crystal; symmetry; system; theory; remark; result
Si at the Σ9 (221)[1-10] symmetric tilt grain boundary in fcc Rh; -; substituting on the most open Rh site, one solute atom per 0.87 nm²; r2SCAN; this method missed its lab check; segregation energy relative to a substitutional site in bulk Rh (negative = favorable segregation) -0.22 eV
tetragonal (P42/nmc) Hf0.5Zr0.5O2 with Y on 6.25% of the cation sites, Gd on 6.25% of the cation sites and compensating vacancies on 3.12% of the O sites; -; stress-free, one quasi-random Hf14Zr14Y2Gd2O62 cell; LDA; "not checked against measurements; the tetragonal cell is distorted, and is tetragonal only on average; nearer to cubic than to tetragonal"; mean optical dielectric constant 5.24
methylated amorphous SiO2 with 2.8 × 10¹⁴ Si-CH3/cm² and 1.4 × 10¹⁴ OH/cm² (SiOCH model); -; reaction benzaldehyde → C7H6O(CH3)* (in which the surface's Si-C bond parts, with what it took from the surface in brackets), supercell area of 1.45 nm²; ωB97M-V//r²SCAN+rVV10; "not checked against measurements; one patch of a glass that a learned potential made; the slab may have a lower form"; energy of the adsorbed products relative to the separated reactants -1.80 eV
aqueous-phase Si–N bond breaking by H3PO4 in silicon nitride modeled by the Si(NHSiH3)3-NH2 cluster; -; 3 additional explicit H₂O, etchant at 1 mol L⁻¹, associative reaction path; ωB97M-V/SMD//B3LYP-D4; this method missed its lab check; "free energy of the pre-reaction complex with respect to the isolated reactants at 25 °C -2.2 kJ mol⁻¹; ΔG_TS1 relative to the sum of the isolated reactants (Si–O bond making, T = 25 °C) 18.3 kJ mol⁻¹; Gibbs free energy of the first intermediate (adduct) relative to the separated reactants at 25 °C -21.1 kJ mol⁻¹; Gibbs free energy of the second transition state (H transfer) relative to the separated reactants at 25 °C -15.4 kJ mol⁻¹; Gibbs free energy of the second intermediate (adduct) relative to the separated reactants at 25 °C -28.0 kJ mol⁻¹; Gibbs energy ΔG of the Si–N bond-breaking transition state TS3 at 25 °C referenced to infinitely separated reactants -4.1 kJ mol⁻¹"
clean Cu(100); -; ordered monolayer of the thiol C2H6S (R-SH → RS* + ½ H2, R = ethyl); optB88-vdW on rev-vdW-DF2 geometries; "this kind of calculation missed its lab check; without the metal adatoms that real thiolates bind"; grafting density σ with minimum energy per molecule (σ = 3.94, 4.51 or 5.26) 4.51 molecules/nm²
2H-MoSe2; No. 194; S-on-Se substitution (S_{Se}), each chemical potential set to the energy per atom of the pure element; r²SCAN+rVV10 with HSE06 band edges; not checked against measurements; "formation energy ΔE_f with the Fermi level at the center of the bandgap -0.34 eV; q minimizing the formation energy E_f(q) at E_F = E_g/2 above the VBM 0.00 e"
amorphous InGaZnO4 of low density (4.75 g/cm³); -; "O atom (neighbours Zn at 1.90 Å (which has 4 O), In at 2.07 Å (4 O), In at 2.15 Å (5 O); 2.91 Å from the defect) at an O vacancy holding two H (charge 0; as two H on metals; the missing O was bonded to 2 In and 1 Ga; nearest metals Ga at 1.9 Å, In at 2.3 Å, In at 2.3 Å, In at 3.5 Å and Zn at 4.0 Å)"; LAK on r²SCAN geometries; "such values missed their lab check; a learned potential made the glass"; "¹⁷O quadrupolar coupling constant C_Q 4.26 MHz; quadrupole asymmetry parameter η 0.88"
amorphous mixed oxide of indium, gallium and zinc in the atomic proportions 4:2:3; -; "Zn atom (bonded to 4 O; 2.55 Å from the defect) at an O vacancy holding one H (charge -1; as H on metal; the missing O was bonded to 1 In, 1 Ga and 2 Zn; nearest metals In at 1.4 Å, In at 2.1 Å, In at 2.1 Å, Zn at 3.0 Å and Ga at 3.4 Å)"; r2SCAN; "such values missed their lab check; a learned potential made the glass; metals trap two of the electrons, and in HSE06 such forms are almost never as stable as charge +1"; "⁶⁷Zn quadrupolar coupling constant C_Q 45.7 MHz; quadrupole asymmetry parameter η 0.36"